Computed values

compound  space group  system  functional  remark  result
Ti<sub>3</sub>Cu<sub>4</sub>Si<sub>4</sub> (titanium copper silicide)  No. 71  -  SOGGA11  doubtful: it includes the strain energy of another functional's geometry  formation energy -0.33 eV/atom
intermetallic La<sub>2</sub>Pt<sub>3</sub>NiIn<sub>2</sub>(11-20)  No. 156  d<sub>slab</sub> = 11.4 Å  PBEsol  -  vacuum work function 3.51 eV
t-lanthanum orthovanadate  -  Ru at the vanadium position (Ru<sub>V</sub>), sublattice concentration 1/6  r²SCAN  -  lattice parameter along the a axis 7.473 Å; lattice parameter c 6.586 Å; average distance from the dopant site to its 4 nearest neighbors 1.816 Å; lattice volume change on a per-atom basis 0.848 %
intermetallic TiNb<sub>5</sub>(100)  No. 65  d<sub>slab</sub> = 6.9 Å  HSE06  -  vacuum work function 4.73 eV